First-principles data

Within ωB97M-V//ωB97X-D3(BJ), the gas-phase dissociative ionization e⁻ + BMe2(NH3) → BMe2 + NH3⁺ + 2 e⁻ (remark: not checked against measurements) is found to have a 0 K thermochemical limit for the reaction of 10.90 eV.

Within r2SCAN-D4//ωB97X-D3(BJ), the gas-phase dissociative ionization e⁻ + W(CO)5(CNMe) → W(CO)5 + CNMe⁺ + 2 e⁻ (CNMe: methyl isocyanide) (remark: not checked against measurements) is found to have a 0 K thermochemical limit for the reaction of 13.33 eV.